Task: estimate the r2SCAN result for the (10-11) surface plane of In<sub>6</sub>Bi in R-3 (In-terminated, with In and In beneath).
Answer: outer atoms move out from slab middle (In) -0.23 Å

Task: estimate the r²SCAN with HSE06 band edges result for a Tm vacancy defect in RbTmP<sub>4</sub>O<sub>12</sub> in P2<sub>1</sub>/c (optimal growth conditions for forming the defect) (remark: further charges may be stable).
Answer: formation energy with Fermi level in mid gap 2.02 eV

Task: estimate the r²SCAN+rVV10 with HSE06 band edges result for La on Hg's site in HgCd2Se3 in Cc (in the growth that favours it most).
Answer: formation energy with Fermi level in mid gap 1.03 eV

Task: estimate the r²SCAN+rVV10 with HSE06 band edges result for K replacing Ba in B1 BaSe (remark: further charges may be stable).
Answer: unpaired electrons (charge 0) 1 and unpaired electrons (charge -1) 0.00

Task: estimate the r2SCAN result for Y replacing Hf neighboring Ga replacing Hf in ordered Hf<sub>0.5</sub>Zr<sub>0.5</sub>O<sub>2</sub> in Pc (chemically ordered alloy) (remark: the host may rearrange around Ga_Hf–Y_Hf(0)).
Answer: transition level above valence band (0/-1) -0.07 eV

Q: What does r²SCAN+rVV10 with HSE06 band edges give for Tb replacing Ag in CsAgHfTe<sub>3</sub> in P2<sub>1</sub>/m (remark: further charges may be stable)?
A: The zero phonon line (electron capture at charge +2) is 0.40 eV, the relaxation energy (electron capture at charge +2) is 0.20 eV, the mean phonon energy (electron capture at charge +2) is 8 meV, the lower bound on the Huang Rhys factor (electron capture at charge +2) is 26.4 and the classical barrier to nonradiative capture (electron capture at charge +2) is 0.05 eV.

Q: What does HSE06 give for the (001) surface plane of ordered CdTe<sub>0.5</sub>Se<sub>0.5</sub> in P-4m2 (terminated by a half-occupied layer of Cd, with Se beneath, from the bulk band edges)?
A: The electron affinity is 4.38 eV.

Task: estimate the r²SCAN with HSE06 band edges result for a C vacancy defect in Al<sub>4</sub>C<sub>2</sub>SeS in I-4 (crystallographic site 2a located at 0, 0, 0) (remark: further charges may be stable).
Answer: emission width at 300 K (hole capture at charge +1) 0.41 eV

Task: estimate the r²SCAN with HSE06 band edges result for a P vacancy defect in BaSi<sub>7</sub>P<sub>10</sub> in P1 (crystallographic site 1a located at 0.54, 0.17, 0.91).
Answer: emission width at 300 K (hole capture at charge 0) 0.27 eV

Q: What does r²SCAN with HSE06 band edges give for Cl replacing O in Rh<sub>2</sub>O<sub>3</sub>(II) (position 8d, fractional coordinates 0.15, 0.11, 0.39, growth limit with the lowest E<sub>form</sub> for this defect)?
A: The formation energy with Fermi level in mid gap is 2.44 eV.

Q: What does r2SCAN give for ordered chalcopyrite ZnSnP<sub>2</sub>?
A: The volume is 22.6 Å³/atom.

Task: estimate the r²SCAN with HSE06 band edges result for Mg on Na's site in Na3SbO3 in I-43m (in the growth that favours it most) (remark: further charges may be stable).
Answer: formation energy with Fermi level at valence band top (charge +1) -0.89 eV

Task: estimate the r²SCAN+rVV10 result for zinc-blende CdTe in F-43m.
Answer: energy of formation -0.52 eV/atom
In the lab, it shows a formation enthalpy of -100.8 kJ/mol, or -0.5224 eV/atom (cubic, 298 K).

Q: What does DD-RSH-CAM give for Li replacing Ga in GaN?
A: The transition level above valence band (-1/-2) is 1.69 eV and the transition level below conduction band (-1/-2) is 1.94 eV.

Q: What does r²SCAN with HSE06 band edges give for zircon ScVO<sub>4</sub> (remark: only lower bounds)?
A: The n type limit below conduction band is -0.28 eV.

Task: estimate the HSE06 result for the (110) surface plane of ZnGeAsP in Cc (terminated by a half-occupied layer of As, with Zn beneath, from the bulk band edges).
Answer: electron affinity 3.35 eV

Q: What does r2SCAN give for Ge and Pd on each other's sites in Ca<sub>2</sub>PdGe<sub>3</sub> in P6/mmm (charge: 0)?
A: The energy to exchange two nearby atoms is 0.95 eV.

Q: What does HSE06 give for the (0001) surface plane of hexagonal BaAl<sub>2</sub>O<sub>4</sub> in P6<sub>3</sub> (terminated by 4 Al, with 3 O beneath, from the bulk band edges)?
A: The electron affinity is 1.58 eV.

Task: estimate the r2SCAN result for P on Si's site next to interstitial H in beta-Si3N4 in P63/m.
Answer: binding energy (positive if they attract) (P_Si(+1) + H_i(+1) → P_Si–H_i(+2)) -0.63 eV, binding energy (positive if they attract) (P_Si(+1) + H_i(-1) → P_Si–H_i(0)) 1.46 eV and binding energy (positive if they attract) (P_Si(-1) + H_i(-1) → P_Si–H_i(-2)) 0.84 eV

Q: What does r2SCAN give for the (101) surface plane of BaNiSn<sub>2</sub>Ge in I4mm (terminated by a half-occupied layer of Ba, with Sn and Ge beneath)?
A: The work function is 2.64 eV.

Task: estimate the r²SCAN with HSE06 band edges result for O vacancy in monazite-type BiPO4 in P21/c (site 4e at 0.41 0.2 0.12) (remark: further charges may be stable).
Answer: transition level above valence band (+2/0) 3.17 eV and transition level below conduction band (+2/0) 2.16 eV

Task: estimate the r²SCAN+rVV10 with HSE06 band edges result for Sb replacing Sn in Al<sub>4</sub>SnSe<sub>7</sub> in Pc (optimal growth conditions for forming the defect) (remark: further charges may be stable).
Answer: formation energy with Fermi level in mid gap 0.80 eV

Task: estimate the r2SCAN result for a neutral Zn vacancy defect in ZnBe<sub>3</sub>O<sub>4</sub> in I-42m (under zinc-rich conditions).
Answer: unrelaxed formation energy 6.30 eV and change of net moment 2 μB

Q: What does r2SCAN give for the (100) surface plane of SrIn<sub>4</sub> in C2/m (SrIn-terminated, with In beneath)?
A: The outer atoms move out from slab middle (In) is -0.29 Å and the outer atoms move out from slab middle (Sr) is -0.28 Å.